DFT results

According to r²SCAN, AuInBi (P6_3mc, no. 186) has a lowest optical phonon at the zone centre (negative if imaginary) of 21.68 cm⁻¹.

At the PBEsol level, BaSrSbF (P4/nmm, no. 129) shows a lowest optical phonon at the zone centre (negative if imaginary) of 33.52 cm⁻¹.

According to PBEsol, B2NP (P-4m2, no. 115) has a lowest optical phonon at the zone centre (negative if imaginary) of 401.4 cm⁻¹, a mean lattice thermal conductivity at 300 K of 124.2 W/(m K), a lattice thermal conductivity across the c axis at 300 K of 124.6 W/(m K), a lattice thermal conductivity along the c axis at 300 K of 123.5 W/(m K) and a mean lattice thermal conductivity at 300 K with a single isotope of each element of 131.8 W/(m K).

At the r²SCAN level, In6WO12 (R-3, no. 148) (-1.2% uniaxial strain parallel to [0001]) shows a lowest optical phonon at the zone centre (negative if imaginary) of 92.18 cm⁻¹, a mean electronic relative permittivity of 4.811, a long-wavelength refractive index (mean over directions) of 2.193 and a birefringence (extraordinary less ordinary index) of -0.064.